We ran PBEsol on a (010)-oriented intermetallic HfGa surface (Cmcm, No. 63) and found that its surface formation energy is 1.78 J/m2.
We ran r2SCAN on a (211) slab of HgZnSn2P4 (mercury zinc tin phosphide) (I-4, No. 82) and found that its surface formation energy is 0.65 J/m2.
When a (11-2)-oriented Bi8In3IrTa3SbO28 surface (P1, No. 1) is calculated with r2SCAN (remark: may be polar), the surface formation energy is 0.89 J/m2.
When a (001)-oriented LiPrSi2O6 surface (C2/c, No. 15) is calculated with r2SCAN, the surface formation energy is 1.03 J/m2.
We ran r2SCAN on a (0001)-oriented BaCaSiO4 surface (P3, No. 143) and found that its surface formation energy is 0.96 J/m2.
When a (001)-oriented MgZnAl2As2Te2 surface (P-42_1m, No. 113) is calculated with r2SCAN (remark: may be polar), the surface formation energy is 1.01 J/m2.
When a (211) slab of Ni3PtN (nickel platinum nitride) (Pm-3m, No. 221) is calculated with r2SCAN, the surface formation energy is 2.00 J/m2.
When a (101) slab of Ag3TaTe4 (silver tantalum telluride) (I-42m, No. 121) is calculated with r2SCAN, the surface formation energy is 0.07 J/m2.
When a (311)-oriented zinc aluminate spinel surface is calculated with r2SCAN (remark: may be polar), the surface formation energy is 1.96 J/m2.
When the (131) surface of TiReB3 (Cmcm) is calculated with PBEsol, the surface formation energy is 2.65 J/m2.
We ran r2SCAN on a (101)-oriented Ca3Ag8PtV16O48 surface (P4, No. 75) (remark: may be polar) and found that its surface formation energy is 0.68 J/m2.
When the (0001) surface of Na2Zr3O2N2 (P-3m1) is calculated with r2SCAN+rVV10, the surface formation energy is 0.56 J/m2.
When the (001) surface of (NH4)4KMgZn6In2F21 (P1) is calculated with r2SCAN, the surface formation energy is 0.41 J/m2.
We ran r2SCAN on the (10-1) surface of Mg2TaN3 (C2/m) and found that its surface formation energy is 1.26 J/m2.
When a (0001) slab of YAg2SnTe4 (yttrium silver tin telluride) (R-3m, No. 166) is calculated with r2SCAN, the surface formation energy is 0.28 J/m2.
When the (043) surface of Ga2TiO5 (Cmcm) is calculated with r2SCAN, the surface formation energy is 1.01 J/m2.
When a (111) slab of AgScHfSe4 (silver scandium hafnium selenide) (P4_122, No. 91) is calculated with r2SCAN, the surface formation energy is 0.63 J/m2.
We ran r2SCAN on a (100)-oriented intermetallic Ni5Al6 surface (Immm, No. 71) (NM calculation) and found that its surface formation energy is 1.80 J/m2.
We ran r2SCAN on a (10-14)-oriented Hf3B4N surface (P6_3/mmc, No. 194) and found that its surface formation energy is 2.77 J/m2.
When a (10-11) slab of ScCuSb (scandium copper antimonide) (P6_3mc, No. 186) is calculated with PBEsol, the surface formation energy is 1.28 J/m2.
When a (01-12) slab of CaPbMgTe3 (calcium lead magnesium telluride) (P3m1, No. 156) is calculated with r2SCAN+rVV10, the surface formation energy is 0.39 J/m2.
We ran r2SCAN+rVV10 on a (0001)-oriented Ca3Pb2As2Se2 surface (P-3m1, No. 164) and found that its surface formation energy is 0.22 J/m2.
We ran r2SCAN+rVV10 on a (311)-oriented intermetallic TiFeIrGa surface (F-43m, No. 216) (remark: may be polar) and found that its surface formation energy is 2.64 J/m2.
When the (10-1) surface of Zn2(NH2)F3 (C2) is calculated with r2SCAN, the surface formation energy is 0.37 J/m2.
We ran r2SCAN+rVV10 on a (001) slab of realgar (arsenic monosulfide) (P2_1/c, No. 14) (remark: perhaps lowered by a distortion) and found that its surface formation energy is 0.21 J/m2.
We ran PBEsol on a (120)-oriented lanthanum diarsenide surface (P2_1/c, No. 14) and found that its surface formation energy is 0.82 J/m2.
We ran r2SCAN on the (10-11) surface of ScHfVAl3 (R3m) and found that its surface formation energy is 1.79 J/m2.
We ran r2SCAN+rVV10 on a (211) slab of Mg5InAl9Te20 (magnesium indium aluminum telluride) (I-4, No. 82) and found that its surface formation energy is 0.50 J/m2.
When a (010)-oriented Na2S·5H2O surface (Cmcm, No. 63) is calculated with r2SCAN, the surface formation energy is 0.36 J/m2.
We ran r2SCAN+rVV10 on a (110) slab of KPb14RuO16 (potassium lead ruthenium oxide) (P4mm, No. 99) and found that its surface formation energy is 0.83 J/m2.
When a (100) slab of Cs2SrBr4 (cesium strontium bromide) (Cmce, No. 64) is calculated with r2SCAN, the surface formation energy is 0.17 J/m2.
We ran r2SCAN+rVV10 on a (103)-oriented magnesium indium selenide surface (I-4, No. 82) and found that its surface formation energy is 0.67 J/m2.